{"compound": "monoclinic ZrO2", "space_group": "P21/c", "system": "Ir-on-Zr substitution (IrZr), charge +1, spin 1, about C1 symmetry, nucleus: Ir with 6 O at 1.85 to 2.05 Å, part of the defect and with the most spin", "method": "DD-PBE0 on HSE06 geometries", "remark": "transition-metal guests' couplings missed their lab check; the ground state is unsure; much of the isotropic part may be the PAW potential's error; the PAW potential made test molecules' isotropic parts too large; the orbital term is left out, and may be large; the isotropic part lacks core polarization", "isotropic ¹⁹³Ir hyperfine coupling a [MHz]": -77.5}
{"compound": "low quartz (SiO2)", "system": "Ir-on-Si substitution (IrSi), charge -2, spin 1/2, about C1 symmetry, nucleus: Ir with 4 O at 1.98 to 2.05 Å, part of the defect and with the most spin", "method": "DD-PBE0 on HSE06 geometries", "remark": "transition-metal guests' couplings missed their lab check; much of the isotropic part may be the PAW potential's error; the PAW potential made test molecules' isotropic parts too large; the orbital term is left out, and may be large; the isotropic part lacks core polarization", "isotropic ¹⁹³Ir hyperfine coupling a [MHz]": -82.1}